compound & space group & case & method & remark & result \\
\hline
Ir3 Mn1 Nb2 & Cmmm & FM configuration & DFT (LDA) & - & density of electronic states g(E) within roughly 0.4 eV on either side of the Fermi level 0.685 states/eV per atom; spin polarization near the Fermi level -7.76 %; maximum local spin moment 0.745 Bohr magnetons \\
TiNb15 & Pm-3m & - & DFT-HSE06 & - & density of electronic states g(E) within roughly 0.4 eV on either side of the Fermi level 1.204 states/eV per atom \\
fcc Zr & - & - & DFT-HSE06 & - & density of electronic states g(E) within roughly 0.4 eV on either side of the Fermi level 1.187 states/eV per atom \\
Ag1 In1 Mg1 Ru1 & P$\bar{4}$2m & - & SCAN+rVV10 & - & density of electronic states g(E) within roughly 0.4 eV on either side of the Fermi level 0.384 states/eV per atom \\
As1 Au3 Cd2 O6 & C2/m & lattice parameters set to Ag$_3$Cd$_2$AsO$_6$ values & DFT (LDA) & - & density of electronic states g(E) within roughly 0.4 eV on either side of the Fermi level 0.190 states/eV per atom \\
BaLa5O8 & I-4 & - & DFT-r2SCAN & - & density of electronic states g(E) within roughly 0.4 eV on either side of the Fermi level 0.465 states/eV per atom \\
Mo3 S7 Se1 Ta1 & P3m1 & - & HSE06+D3(BJ) & - & density of electronic states g(E) within roughly 0.4 eV on either side of the Fermi level 0.151 states/eV per atom \\
Ce1 P5 & P2$_1$/m & - & PBEsol+D4 & - & density of electronic states g(E) within roughly 0.4 eV on either side of the Fermi level 1.458 states/eV per atom; maximum local spin moment 0.000 Bohr magnetons \\
Cd2 S1 Sn1 Te2 & C2/m & - & DFT-r2SCAN & - & density of electronic states g(E) within roughly 0.4 eV on either side of the Fermi level 0.129 states/eV per atom \\
Co1 Fe1 Ge4 Y2 & C2 & ε$_{biax}$ = +2.25% in the (001) plane & DFT-r2SCAN & - & density of electronic states g(E) within roughly 0.4 eV on either side of the Fermi level 0.674 states/eV per atom; energy relative to the unstrained structure 8.401 meV/atom; avg. in-plane stress (+ = tension) 3.480 GPa \\
Co3 Si1 & Pm$\bar{3}$m & ISPIN = 1 & optB86b-vdW & - & density of electronic states g(E) within roughly 0.4 eV on either side of the Fermi level 1.588 states/eV per atom; E − E(FM start) 3.23 meV per Co atom \\
Mo1 Rh1 Ti2 & Fm$\bar{3}$m & - & DFT (LDA) & - & density of electronic states g(E) within roughly 0.4 eV on either side of the Fermi level 0.821 states/eV per atom \\
Co2PtPd & P4/mmm & spins alternating (100) planes & DFT (LDA) & - & density of electronic states g(E) within roughly 0.4 eV on either side of the Fermi level 1.669 states/eV per atom; maximum local spin moment 1.649 Bohr magnetons \\
Mn2 P1 & I4/mcm & - & DFT-PBEsol & - & density of electronic states g(E) within roughly 0.4 eV on either side of the Fermi level 1.258 states/eV per atom \\
Al1 In1 Pt6 & P4/mmm & P4/mmm ordering, 67% unlike pairs & SG4 & - & density of electronic states g(E) within roughly 0.4 eV on either side of the Fermi level 0.626 states/eV per atom; energy relative to the Fm$\bar{3}$m ordering -12.30 meV/atom \\
orthorhombic URe$_2$ & - & - & DFT-HSE06 & - & density of electronic states g(E) within roughly 0.4 eV on either side of the Fermi level 0.956 states/eV per atom \\
Ir2Pb & Pnma & - & r2SCAN+SOC & - & density of electronic states g(E) within roughly 0.4 eV on either side of the Fermi level 0.676 states/eV per atom \\
Li5 Mn1 Pt6 & Immm & - & r2SCAN+rVV10 & not the ground state & density of electronic states g(E) within roughly 0.4 eV on either side of the Fermi level 0.390 states/eV per atom; spin polarization near the Fermi level 7.50 %; maximum local spin moment 4.067 Bohr magnetons \\
As6 Ca4 Cu8 Ga1 Ge1 & I$\bar{4}$2m & - & DFT-HSE06 & doubtful & density of electronic states g(E) within roughly 0.4 eV on either side of the Fermi level 0.247 states/eV per atom \\
ZrPt2Ge3 & I4/mmm & - & DFT-r2SCAN & - & density of electronic states g(E) within roughly 0.4 eV on either side of the Fermi level 0.352 states/eV per atom \\
In2Ga5Bi7 & R3m & - & DFT-r2SCAN & - & density of electronic states g(E) within roughly 0.4 eV on either side of the Fermi level 0.109 states/eV per atom \\
Ga4 Mn2 Rh1 Ru5 & Cm & ε$_{biax}$ = +1% in the (010) plane & DFT-r2SCAN & not the ground state & density of electronic states g(E) within roughly 0.4 eV on either side of the Fermi level 0.587 states/eV per atom; spin polarization near the Fermi level 33.99 %; maximum local spin moment 3.478 Bohr magnetons; energy relative to the unstrained structure 2.882 meV/atom; avg. in-plane stress (+ = tension) 3.390 GPa \\
Al1 Ga1 O2 Zr12 & R$\bar{3}$ & ε$_{biax}$ = +1% in the (0001) plane & OFR2 & - & density of electronic states g(E) within roughly 0.4 eV on either side of the Fermi level 0.880 states/eV per atom \\
Al3 Au2 Ga1 Mn2 Rh4 Ti4 & Fmm2 & uniaxial strain ε = -1.5% along [010] & DFT-PBEsol & - & density of electronic states g(E) within roughly 0.4 eV on either side of the Fermi level 0.466 states/eV per atom; energy relative to the unstrained structure 1.786 meV/atom; uniaxial tensile stress (negative in compression) -2.545 GPa \\
Co1 Ni2 Ru1 Si8 & R$\bar{3}$m & uniaxial strain ε = -1% along [1$\bar{1}$00] & DFT-PBEsol & - & density of electronic states g(E) within roughly 0.4 eV on either side of the Fermi level 0.270 states/eV per atom; energy relative to the unstrained structure 0.714 meV/atom; uniaxial tensile stress (negative in compression) -1.710 GPa \\
Nb1 Se5 Te3 W3 & P3m1 & - & DFT-PBEsol & - & density of electronic states g(E) within roughly 0.4 eV on either side of the Fermi level 0.261 states/eV per atom \\
Ge1 Mo2 Si3 V4 Zr2 & C2 & - & N12 & - & density of electronic states g(E) within roughly 0.4 eV on either side of the Fermi level 1.006 states/eV per atom \\
Co2 Ni2 Ru1 Si10 & R3m & P = 3 GPa & DFT-HSE06 & - & density of electronic states g(E) within roughly 0.4 eV on either side of the Fermi level 0.207 states/eV per atom \\
Cu2 S3 Se1 Sn1 Zn1 & Cc & - & DFT-HSE06 & - & density of electronic states g(E) within roughly 0.4 eV on either side of the Fermi level 0.129 states/eV per atom \\
Cu4 Sc1 Sr2 Y1 Zn4 & C2/m & - & DFT-HSE06 & - & density of electronic states g(E) within roughly 0.4 eV on either side of the Fermi level 0.639 states/eV per atom \\
Hf1 P4 Zr3 & P$\bar{6}$m2 & P$\bar{6}$m2 ordering, 15% unlike pairs & DFT-PBEsol & - & density of electronic states g(E) within roughly 0.4 eV on either side of the Fermi level 0.290 states/eV per atom; energy relative to the P$\bar{3}$m1 ordering -0.220 meV/atom \\
TaSn4S6Se4 & P3m1 & - & LAK & - & density of electronic states g(E) within roughly 0.4 eV on either side of the Fermi level 0.165 states/eV per atom \\